DFT results

formula & space group & system & theory & remark & result \\
\hline
diamond cubic Si & Fd-3m & N on Si's site next to interstitial O, net spin 1 μB at charge 0 and 0 μB at charge -1 & HSE06 & such values missed their lab check & ΔE_rel at q = 0, initial geometry q = -1 0.29 eV; Huang-Rhys parameter for charge state 0, from the relaxed geometry of charge state -1 13; 1D effective phonon energy ħΩ, charge 0, 0/-1 CCD 22 meV; ΔE_rel at q = -1, initial geometry q = 0 0.20 eV; Huang-Rhys parameter for charge state -1, from the relaxed geometry of charge state 0 9.8; 1D effective phonon energy ħΩ, charge -1, 0/-1 CCD 21 meV \\
the transition state of the gas-phase abstraction Ta(CH3)3Cl2 + Cl → Ta(CH2)(CH3)2Cl2 + HCl & - & doublet path & ωB97X-D3(BJ) & - & imaginary frequency magnitude 699 cm⁻¹; bond length d_Ta–Cl of the additional bond between the two reacting species 3.17 angstrom; Mayer bond order of the additional Ta–Cl bond between the two reactants 0.24; net Hirshfeld charge on the first reactant moiety 0.14 e; Nα − Nβ on the first reactant fragment 0.67 \\
amorphous HfO2 with a surface OH density of 6.7 nm⁻² & - & band of the bend of OH bonded to two Hf (mixed with the antisymmetric Hf-O stretch of O bonded to two Hf; the 4th highest in wavenumber of 6 such; 5 modes per cell) at the reacting site before the step O-H* + O-HfCl3* → (O)2HfCl2* + HCl (earlier: HfCl4 binds at O-H and loses Cl as HCl), slab model with a cell area of 1.2 nm² & r²SCAN+rVV10 & such values missed their lab check in r2SCAN+rVV10; one small patch, and a learned potential made the glass & ν̃_harm of the band's lowest-wavenumber component 793 cm⁻¹; position of the band's highest-lying mode in the harmonic approximation 836 cm⁻¹; harmonic vibrational wavenumber for light polarised along the surface normal 812 cm⁻¹ \\
(110) surface of MgF2 & - & ligand transfer F* + Ga(CH3)3 → CH3* + GaF(CH3)2, which hands CH3 to a top Mg atom (originally bonded to 5 F), in-plane supercell area: 1.58 nm2 & r²SCAN+rVV10 & not checked against measurements & adsorption energy before reaction (negative if bound) -1.05 eV \\
a 3-atom Pd cluster on TiN(111), with a full layer of O in the places of the next N & - & unreacted with the surface & r²SCAN+rVV10 & this method missed its lab check; an idealized termination & energy difference between heaped or upright and flat-lying structures (former minus latter) 0.35 eV \\
a regular Hf atom (as a self-trapping site) near the interface of La-doped HfO2/SiO2 on Si(001) & - & 3.9 Å into the amorphous HfO2 from interface 2, the first interface of SiO2 with HfO2, at a site bonded to 5 O, Fermi level at the VBM of Si & HSE06 & one site in one model; not checked against measurements & E_form in charge state q = 0, referenced to the as-built neutral configuration 0.00 eV \\
clean anatase-TiO2(101) slab & - & surface Ti atom (bonded to 5 O, and to N of the adsorbate; 0.6 Å below the adsorbate-free surface's top heavy atom; one of 3 alike) beside the adsorbed product of the step Ta(NMe2)5 → Ta(NMe2)4* + NMe2*, θ = 0.86 nm⁻² & r²SCAN on r²SCAN+rVV10 geometries & the product may have lower forms; less sure, as electrons probably drifted into a level that the hole pulls down & Bader charge on Ti in the core-hole state, including the charge of the hole 2.04 e \\
bare Pt(111) surface & - & surface Pt atom (bonded to 9 Pt, and to N of the adsorbate; 0.2 Å above the adsorbate-free surface's top heavy atom) beside intact adsorbed SiMe3(NMe2), θ = 0.94 nm⁻² & r²SCAN ΔSCF on r²SCAN+rVV10 geometries & its lab check passed, but had no case like this & Pt 4f7/2 binding energy (referenced to the Fermi level, calibrated to one measured line) 71.10 eV; Pt 4f7/2 BE shift from the substrate signal 0.04 eV; Pt 4f7/2 core-level shift excluding final-state screening, relative to the same line of the substrate 0.02 eV; final-state (screening) contribution to the Pt 4f7/2 binding energy shift from the substrate line 0.02 eV \\
bare β-Si3N4(10-10) & - & surface N atom (bonded to 4 Si; 1.9 Å below the adsorbate-free surface's top heavy atom; one of 3 alike) beside intact adsorbed HNMe2, coverage 0.76 per nm² & r²SCAN on r²SCAN+rVV10 geometries & a bond of the surface opens & N Bader charge (ground state) -2.30 e; Bader charge on N in the core-hole state, including the charge of the hole -1.75 e; peak-to-peak variation of the initial-state nitrogen 1s shift among like atoms 0.06 eV \\
α-quartz SiO2 & P3221 & B on Si's site next to interstitial Li, charge -1, spin 1/2, about C1 symmetry, nucleus: O with 2 Si at 1.60 to 1.70 Å, 1.7 Å from the atom with the most spin & r²SCAN on HSE06 geometries & this charge is never the stable one & nuclear quadrupole coupling constant of ¹⁷O -4.21 MHz; spin density integrated over the atom's Voronoi cell 0.144 electrons \\
the gas-phase ligand exchange Nb(CH3)3Cl2 + SiH3N(CH3)2 → Nb(N(CH3)2)(CH3)3Cl + SiH3Cl & - & - & transition-state theory with Eckart tunneling on r²SCAN-D4//ωB97X-D3(BJ) & not checked against measurements & log₁₀[k∞(100 °C)/(cm³ molec⁻¹ s⁻¹)] -26.5; log₁₀[k∞(200 °C)/(cm³ molec⁻¹ s⁻¹)] -24.4; log₁₀[k∞(300 °C)/(cm³ molec⁻¹ s⁻¹)] -22.9; log₁₀[k∞(400 °C)/(cm³ molec⁻¹ s⁻¹)] -21.9 \\
SiH2Cl2 adsorbed on Si-terminated MnP-type RhSi(011) (axes b < a < c) precovered with 8.8 Cl per nm² & - & 1.58 nm² cell & r²SCAN+rVV10//rev-vdW-DF2 & the same calculation in rev-vdW-DF2 missed its lab check on clean surfaces & ΔE_ads (negative for stable adsorption) -0.35 eV \\
reaction Si2H6* → SiH3SiH2* + H* on Si-terminated CoSi2(111) precovered with 3.4 acac per nm² & - & 1.49 nm² cell, acac: acetylacetonate & RPBE//rev-vdW-DF2 & the layer has a lower arrangement that the search missed; the surface itself rearranges; the layer rearranges into a higher form than its reference, and a lower one may exist; the reactant is unbound in this method, so this means little & forward barrier Ea,fwd, referenced to the adsorbed reactant 2.46 eV \\
*HCOOH → *COOH + *H on CO*-precovered Ir(111), 7.8 CO* nm⁻² & - & periodic surface cell of 1.03 square nanometres & RPBE//rev-vdW-DF2 & the layer rearranges into a higher form than its reference, and a lower one may exist; the saddle is mainly another motion than the bond's breaking; the reactant is unbound in this method, so this means little & forward barrier Ea,fwd, referenced to the adsorbed reactant 0.86 eV \\
single Si atom adsorbed on monolayer MoTe2 & - & - & PBEsol & not checked against measurements; functionals disagree on its spin & adsorption energy relative to the free atom (negative = bound) -1.640 eV \\
TiSi & Pnma, #62 & Ta interstitial & r2SCAN & not checked against measurements; it pushes an atom of Ti off its site & Ta defect formation energy (reference: elemental bulk Ta) 5.64 eV \\